Computed values

| Crystal | Symmetry | Case | Theory | Remark | Result |
|---|---|---|---|---|---|
| hexagonal HfAuIn(11-20) slab | P-6m2, no. 187 | t_film = 7.0 Å | r²SCAN+rVV10 | - | specific surface energy 1.60 J/m^2 |
| orthorhombic Mg5Rh6Cu | Immm, no. 71 | - | r²SCAN+SOC | - | density of states N(E) averaged over approximately EF ± 0.4 eV 0.798 states/eV per atom |
| ZrNi12 | I4/mmm | - | DFT-PBEsol | - | density of states N(E) averaged over approximately EF ± 0.4 eV 1.544 states/eV per atom; spin polarization around the Fermi energy -39.94 %; maximum local spin moment 0.465 Bohr magnetons |
| Sc5Sb4Te | I4/m | (001) surface, 5.8 Å film | DFT-r2SCAN | - | specific surface energy 0.53 J/m^2 |
| Ag8Sn3 | C2/m | - | r²SCAN+SOC | - | density of states N(E) averaged over approximately EF ± 0.4 eV 0.294 states/eV per atom |
| orthorhombic MgLa2(001) slab | Cmcm, no. 63 | t_film = 8.6 Å | HSE12s | doubtful: the cells may differ in a second way, such as a distortion that only some of them made, so their differences needn't come from the stated change | density of states N(E) averaged over approximately EF ± 0.2 eV 1.365 states/eV per atom |
| orthorhombic Mg5Zn2In | Fmmm, no. 69 | Cd incorporated on the In sublattice, 1 out of 4 | N12 | - | density of states N(E) averaged over approximately EF ± 0.4 eV 0.367 states/eV per atom |
| hexagonal Au5Cu | P-62m, no. 189 | Ag incorporated on the Au sublattice (next to 9 Au and 3 Cu), 1 out of 30 | DFT-HSE06 | - | substitution energy E_sub -0.07 eV |
| PdCu3Au | Cm | - | DFT-PBEsol | - | theoretical VBM–CBM gap 0.00 eV |
| orthorhombic SrAg2Al2 | Cmme, no. 67 | Sn incorporated on the Al sublattice (4-fold site), 1 out of 12 | mBEEF | - | density of states N(E) averaged over approximately EF ± 0.4 eV 0.451 states/eV per atom |
| Ta4Ir | I4/m | (101) surface, 9.0 Å film | vdW-DF2 | - | work function φ 3.32 eV |
| CaAs2 | Pnma | (010) surface, 5.7 Å film | DFT-r2SCAN | doubtful | work function φ 4.09 eV |
| trigonal Y3PdZn3Ge2 | P31m, no. 157 | neutral missing Y atom, 54 atoms per supercell | r²SCAN+rVV10 | - | density of states N(E) averaged over approximately EF ± 0.4 eV 0.384 states/eV per atom |
| triclinic Pt5Cu6 | P1, no. 1 | neutral antisite Cu on the Pt sublattice (site 4 of 5), Pt-rich environment, 33 atoms per supercell | DFT-HSE06 | doubtful: it includes the strain energy of another functional's geometry | energy of formation 0.25 eV |
| Sr3Ti2O6 | I4/mmm | (101) surface, 7.6 Å film | DFT-r2SCAN | - | density of states N(E) averaged over approximately EF ± 0.2 eV 0.577 states/eV per atom |
| orthorhombic InGa3Al3Sb7 | Imm2, no. 44 | neutral missing Ga atom (site 3 of 3), vs. pure elements, 28 atoms/cell | DFT-r2SCAN | - | energy of formation 2.85 eV |